Formula & Case & Method & Remark & Result \\
\hline
amorphous indium gallium zinc oxide with an atomic ratio of In:Ga:Zn = 3:2:1 & O atom (of a hydroxyl; neighbours Zn at 2.14 Å (which has 5 O), In at 2.18 Å (5 O), In at 2.36 Å (6 O), In at 2.50 Å (6 O); H at 0.978 Å; 0.98 Å from the defect) at interstitial H (charge +1; as a hydroxyl; nearest metals In at 2.3 Å, In at 2.5 Å, In at 2.6 Å, Zn at 2.7 Å and In at 2.8 Å) & r2SCAN & not checked against measurements; a learned potential made the glass; without the cell's charged background, about 0.2 eV higher per unit of positive charge; with the core hole its sign may differ & initial-state ΔBE(O 1s) vs. the O mean in the defect-free film 0.54 eV; initial-state O 1s core-level binding energy shift relative to the same atom in the defect-free structure 1.28 eV \\
vanadium interstitial in amorphous Ir45Ta55 & initially placed in the largest voids and relaxed, averaged over sites & RPBE on r2SCAN geometries & the same calculation in r2SCAN missed its lab check; a learned potential made the glass; single hops understate the barrier to diffusion & single-hop diffusion barrier, easiest hop 1.21 eV \\
clean AlN(10-10) & Cl atom (bonded to Al of the surface) of reacted Cl2 (split into Cl (on Al) and Cl (on N)), adsorption density 1.08 nm⁻² & HSE06 ΔSCF on r2SCAN+rVV10 geometries & not checked against measurements; other products may be lower & Cl 2p3/2 core-level shift (CLS) from Cl bonded to Cl in the free Cl2 molecule -4.46 eV \\
interstitial H in amorphous In-Ga-Sn-Zn oxide (In:Ga:Sn:Zn = 2:1:1:2) & 145-atom sample no. 1, Fermi level at the conduction band minimum, against ½H2 & HSE06 (relaxed in HSE06) & a learned potential made the glass; not checked against measurements & defect formation energy at the lowest-energy site, q = +1 -1.11 eV; formation energy of the charge -1 defect at its most stable site, with only hydrides counted in the -1 state 1.24 eV; E_form at the most stable site (OH beside 2 trapped e⁻, q = -1) 0.57 eV \\